Calculated properties

Within r2SCAN50, InGa₆Sb₄As₃ [R3m, #160] is found to have a computed lowest direct bandgap of 1.307 eV. Within DFT-PBEsol, W₂NbAl₅ [I4/mmm, #139] is found to have an E_form of -0.13 eV/atom.